[r2SCAN+SOC] triclinic Re4O9Cl8 (No. 2): electronic band gap at the r2SCAN+SOC level = 1.08 eV
[r2SCAN+SOC] triclinic C26H32B2N2P2 (No. 2): electronic band gap at the r2SCAN+SOC level = 4.06 eV
[r2SCAN+SOC] monoclinic TlRbCO3 (No. 12): electronic band gap at the r2SCAN+SOC level = 3.11 eV
[r2SCAN+SOC] rhombohedral InTl2SbBr6 (No. 146): electronic band gap at the r2SCAN+SOC level = 1.76 eV